According to r²SCAN+U, AlO5RuV [#14] has a largest atomic moment of 0.79 μB, a magnetisation of 0.00 T and a size of the spin polarisation at Fermi level of 100 %.
At the r²SCAN level, FeBe4Al [F-43m] shows a largest atomic moment of 1.81 μB, a magnetisation of 0.00 T, a size of the spin polarisation at Fermi level of 0.00 % and a lead of parallel spins over the best other order of -120.9 meV per magnetic atom.
At the r²SCAN level, Cu3O4 [#88] shows a largest atomic moment of 0.45 μB, a magnetisation of 0.00 T and a lead of parallel spins over the best other order of -18 meV per magnetic atom.
According to r²SCAN+U, CuO2Pd [#10] has a largest atomic moment of 0.62 μB, a magnetisation of 0.00 T and a lead of parallel spins over the best other order of -16 meV per magnetic atom.
According to r²SCAN+rVV10, AsBi3Cr [#129] has a largest atomic moment of 3.00 μB, a magnetisation of 0.00 T, a size of the spin polarisation at Fermi level of 0.00 % and a lead of parallel spins over the best other order of -102 meV per magnetic atom.
At the r²SCAN level, BaCu2Ti4 [#65] (remark: the magnetic order is undecided) shows a largest atomic moment of 0.11 μB, a magnetisation of 0.02 T and a size of the spin polarisation at Fermi level of 0.00 %.
At the HSE06 level, MgCd2FeSn2O8 [P2221] shows a largest atomic moment of 3.48 μB, a magnetisation of 0.00 T and a lead of parallel spins over the best other order of -2 meV per magnetic atom.
According to r²SCAN, Ca3MnN3 [#176] has a largest atomic moment of 1.56 μB, a magnetisation of 0.00 T and a lead of parallel spins over the best other order of -14 meV per magnetic atom.